Calculations on L21 Co₂FeGa(111)/α-GaGeTe(0001) with r²SCAN+rVV10 with HSE06 band edges (remark: this method failed a lab check: a barrier's change between two metals on one substrate) yield a barrier height Φ_Bn of 0.253 eV and a barrier height Φ_Bp of 0.551 eV.